Calculated properties

* gaseous W(HCOO)Cl5: ωB97X-D3(BJ) dipole moment μ 0.98 D
* elementary step Ir(CF3C(O)CC(CF3)O)(CO)2* → Ir(CO)2* + CF3C(O)CC(CF3)O* over the Ir(111) slab: RPBE//rev-vdW-DF2 (remark: this method puts whole depositions too far uphill) reaction energy with each species adsorbed separately -0.37 eV
* substitutional aluminum on the hafnium site in a monoclinic HfO2(010) capacitor with two Mo(110) electrodes and 5.6 extra oxygen atoms per square nanometer, monoclinic HfO2 region, 10.6 Å away from the last atomic plane of the electrode at interface 2, bonded to 7×O, 9.4×10¹³ cm⁻²: DFT (r2SCAN) (remark: one site in one model; not checked against measurements) formation energy at the electrode's Fermi level, against fcc Al and hcp Hf 2.35 eV
* the gas-phase reaction HCl + Si(NH2)4 → NH3 + SiCl(NH2)3, second reactant: a molecular model of an amino group; surface modeled: silicon nitride: PBE0-D3(BJ)//ωB97X-D3(BJ) (remark: not checked against measurements) H(products) − H(reactants) at 298 K -44.3 kJ mol⁻¹
* a-SiO2 (1 OH per 6 Si, Si36O75H6 supercell), reaction Si-O + HF → Si-F + H-O of one molecule with one Si-O bond, scission of a representative 1.62 Å bond, with 4 O around the attacked silicon and 2 Si subtending 142° at the leaving oxygen: transition-state theory on r2SCAN+rVV10 (remark: not checked against measurements; the glass is a bond-switching model; may be several orders of magnitude too high; no tunnelling or back reaction) log10 of the rate constant in s⁻¹ from the pre-reaction complex at 25 °C -10.4, common logarithm of the rate per bond in s⁻¹ at sorption equilibrium with 1 bar of gas at 25 °C -10.4
* 4H-silicon carbide [P63mc], interstitial N (N(i)), 4H polytype, charge -1, C1 symmetry, local vibrational mode: the 2nd highest of 2: DFT (r2SCAN) (remark: may lie within the host's longitudinal optical band) fractional contribution to the mode kinetic energy from a C neighbour 1.44 Å away from the N of the defect 0.37, KE(defect N)/KE(mode) 0.24, fractional contribution to the mode kinetic energy from a Si neighbour 1.64 Å away from the N of the defect 0.11, kinetic energy distribution (KED) fraction for one carbon atom in the vicinity of the defect 0.09, vibration angle of the defect's N atom with respect to the c-axis 48 degrees
* gas-phase ion-pair formation e⁻ + AlH2(nBu) → AlH(nBu)⁺ + H⁻ + e⁻: PBE0-D3(BJ)//ωB97X-D3(BJ) (remark: not checked against measurements) thermochemical reaction threshold ΔE(0 K) 8.81 eV
* beta-silicon nitride, N on the Si site (NSi), charge -2, spin 1/2, about C1 symmetry, nucleus: N with 1 N at 1.42 Å and 2 Si at 1.75 to 1.78 Å, 1.42 Å from the atom with the most spin: hybrid DFT (HSE06) ¹⁴N isotropic hyperfine coupling constant 1.60 MHz, ¹⁴N anisotropic hyperfine constant b (A∥ = a + 2b) 7.54 MHz, C_Q(¹⁴N) 4.14 MHz, EFG asymmetry parameter η 0.80, net spin within the atom's Voronoi cell 0.139 electrons, PAW-sphere s spin population of the atom 0.002 electrons
* pristine Cu(111), RuO4 adsorbed on a full inhibitor layer of ethanol (bound by EtOH → C2H5O* + ½ H2; 4.7 per nm²), 1.48 nm² of surface per supercell: r2SCAN+rVV10 (remark: the inhibitors move aside, over an unknown barrier) nearest-neighbour distance from the molecule's O to surface Cu 1.95 Å, elevation of the precursor's Ru above the highest non-hydrogen atom of the undisturbed layer -0.8 Å, net Bader charge of the adsorbed molecule -2.06 e
* low-density amorphous structure of InGaZnO4 at 5.24 grams per cubic centimetre, Ga atom (bonded to 4 O at 1.83 to 1.91 Å), melt-quench model no. 1, without defects: r2SCAN with semicore states (remark: such values missed their lab check; a learned potential made the glass) ⁷¹Ga C_Q -12.4 MHz
* hydroxylated m-ZrO2(-111) with 4.5 bridging OH/nm², HfCl4 adsorbed on a full inhibitor layer of butanethiol (bound by BuSH + OH* → C4H9S* + H2O; 3.0 per nm²), less one molecule per cell,, 1.33 nm² of surface per supercell: transition-state theory on HSE06-D3(BJ)//r2SCAN+rVV10 (remark: not checked against measurements; with estimated vibrations) Arrhenius activation energy E_a,des for desorption of the intact molecule, T = 250 °C 3.08 eV, log10 of the rate coefficient for molecular desorption in s⁻¹ at 150 °C -19.4, log10 of the rate coefficient for molecular desorption in s⁻¹ at 250 °C -12.4, log10 of the rate coefficient for molecular desorption in s⁻¹ at 350 °C -7.6
* protolytic elimination of HCl from NbCl5 + H2O2 to form Nb(OOH)Cl4 in the gas phase: ωB97X-D3(BJ) entropy of reaction at 298 K and 1 bar -17.0 J/(mol K), ZPE correction to ΔH_rxn -6.7 kJ mol⁻¹